Calculated properties

| Crystal | System | Method | Remark | Result |
|---|---|---|---|---|
| oxidation of the Si-Si bond in the silicon cluster model SiH2(OH)-Si(SiH3)3 by H2O2 in aqueous solution | 3 additional explicit water molecules, 1 M etchant, stepwise oxidation | PBE0-D3(BJ)/SMD//B3LYP-D4 | this method missed its lab check; a structure keeps a stray imaginary mode | Gibbs free energy at 25 °C of adduct intermediate Int1 referenced to the infinitely separated reactants 65.6 kJ mol⁻¹ |
| the aqueous cleavage of the Ge-H bond of Ge(SiH3)F2-H (a cluster model of SiGe) by OH⁻ | 3 further explicit waters, etchant at 1 mol/L, associative path | ωB97M-V/C-PCM//B3LYP-D4 | this method missed its lab check | Gibbs free energy at 25 °C of adduct intermediate Int1 referenced to the infinitely separated reactants -50.9 kJ mol⁻¹; Gibbs free energy of the second intermediate (bond cleaved, new group on the central atom) relative to the separated reactants at 25 °C 61.3 kJ mol⁻¹; free energy of the H-transfer transition state TS3 relative to the isolated reactants at 25 °C 67.0 kJ mol⁻¹; ΔG(separated reactants → product complex) at 25 °C -84.8 kJ mol⁻¹ |